Simulation summary

## PtAl2 (Fm-3m), Cl migration by the interstitial mechanism, at rest Cl takes a site of Pt and pushes that atom out, under 1 bar each of HCl and H2, as if the solution stayed dilute and no compound formed
r2SCAN+rVV10 + harmonic transition-state theory on rescaled r2SCAN geometries and vibrations results
remark: not checked against measurements; the lowest interstitial has a host atom off its site, which may take a high barrier to reach; in the undisturbed crystal it would dissolve less, bind to vacancies much more strongly and perhaps move faster; an unconverged hop may be higher; reaching this path from the most stable site may cost more
common logarithm of the permeability coefficient in atoms per metre per second at 100 °C: -29.5
common logarithm of the permeability coefficient in atoms per metre per second at 400 °C: -8.4
common logarithm of the permeability coefficient in atoms per metre per second at 800 °C: 1.5